Calculated properties

## Ba₂LaMoO₆ in C2/m, No. 12
r²SCAN+U results
shear modulus: 42.7 GPa
elastic modulus: 115 GPa
Poisson's ratio: 0.35
crystal density: 6.29 g cm⁻³
hydrostatic bulk modulus: 128 GPa
A_U: 0.97

## AlMgNi₂Y₈ in Imm2, No. 44
r²SCAN results
shear modulus: 24.1 GPa
elastic modulus: 63.3 GPa
Poisson's ratio: 0.31
crystal density: 4.69 g cm⁻³
hydrostatic bulk modulus: 56.1 GPa
A_U: 0.04

## BaGaMg₄ in Pmma, No. 51
r²SCAN results
shear modulus: 19.9 GPa
elastic modulus: 48.9 GPa
Poisson's ratio: 0.23
crystal density: 3.08 g cm⁻³
hydrostatic bulk modulus: 29.3 GPa
A_U: 1.4

## Hf5Fe4Ru in P4/mmm
r²SCAN results
shear modulus: 88.8 GPa
elastic modulus: 226 GPa
Poisson's ratio: 0.27
crystal density: 12.8 g cm⁻³
hydrostatic bulk modulus: 167 GPa
A_U: 0.38

## CsGaS₂-mC16
r²SCAN+rVV10 results
shear modulus: 9.1 GPa
elastic modulus: 23.5 GPa
Poisson's ratio: 0.29
crystal density: 3.67 g cm⁻³
hydrostatic bulk modulus: 17.2 GPa
A_U: 3.1

## strontium carbonate (SrCO₃) in P2₁/m, No. 11
r²SCAN results
shear modulus: 28.8 GPa
elastic modulus: 74.8 GPa
Poisson's ratio: 0.30
crystal density: 3.68 g cm⁻³
hydrostatic bulk modulus: 54.3 GPa
A_U: 2.0
experimental value: SrCO3 (Pnma): density = 3.7 g/cm³ (288 to 298 K); SrCO3 (strontianite (aragonite type), Pnma): shear modulus = 32 GPa (single crystal, 298 K, aggregate from single-crystal stiffnesses, Brillouin spectroscopy); SrCO3 (strontianite, Pnma): bulk modulus = 58 GPa (isothermal, pressure derivative assumed 4, DAC compression)

## Ca2Ir4ZnP3 in P-4m2
r²SCAN results
shear modulus: 61.2 GPa
elastic modulus: 164 GPa
Poisson's ratio: 0.34
crystal density: 10.3 g cm⁻³
hydrostatic bulk modulus: 173 GPa
A_U: 0.12

## AlCu₃ in Pm3̄n, No. 223
r²SCAN results
shear modulus: 43.1 GPa
elastic modulus: 118 GPa
Poisson's ratio: 0.37
crystal density: 7.39 g cm⁻³
hydrostatic bulk modulus: 147 GPa
A_U: 6.1
experimental value: AlCu3 (bcc, Im-3m): Young's modulus = 81.4 GPa (polycrystal, 873 K)